{"compound": "tetragonal yttrium niobate", "system": "biaxially strained by -2% in the (001) plane", "method": "PET-MAD-S 1.6 (machine-learned potential)", "strain energy per atom [meV per atom]": 10.59, "half-trace of the in-plane stress tensor (compression negative) [GPa]": -7.067}
{"compound": "La2Zr2O7 (lanthanum zirconate)", "space_group": "C2/m, No. 12", "system": "biaxially strained by +3% in the (001) plane", "method": "r2SCAN", "strain energy per atom [meV per atom]": 14.25, "half-trace of the in-plane stress tensor (compression negative) [GPa]": 4.112}
{"compound": "In3Al2P2N2As", "space_group": "Pm, No. 6", "system": "uniaxial [001] strain of +2%", "method": "SG4", "strain energy per atom [meV per atom]": 2.885, "axial stress under uniaxial loading (tensile positive) [GPa]": 2.410}
{"compound": "AlB2-type zirconium diboride", "system": "uniaxial [1-100] strain of -3%", "method": "PET-OMat-S (machine-learned potential)", "strain energy per atom [meV per atom]": 15.59, "axial stress under uniaxial loading (tensile positive) [GPa]": -16.41}
{"compound": "CdHg3S2Te2", "space_group": "R3m, No. 160", "system": "uniaxial [1-100] strain of +1%", "method": "MS-PBEl", "strain energy per atom [meV per atom]": 0.270, "axial stress under uniaxial loading (tensile positive) [GPa]": 0.366}
{"compound": "hydrogen bromide phase III", "system": "biaxially strained by -2.4% in the (001) plane", "method": "MACE-MPA-0+D3(BJ) (machine-learned potential)", "strain energy per atom [meV per atom]": 0.512, "half-trace of the in-plane stress tensor (compression negative) [GPa]": -0.157}
{"compound": "B2 MnPd", "space_group": "Pm-3m, No. 221", "system": "(001) biaxial strain, ε∥ = +2.4%, ε⊥ = 0", "method": "r2SCAN", "remark": "not the ground state; doubtful", "strain energy per atom [meV per atom]": 9.740}
{"compound": "Mo4IrRhCu2", "space_group": "P4/mmm", "system": "-3% biaxial strain in the (001) plane", "method": "PET-MAD-S 1.6 (machine-learned potential)", "strain energy per atom [meV per atom]": 31.42, "half-trace of the in-plane stress tensor (compression negative) [GPa]": -13.15}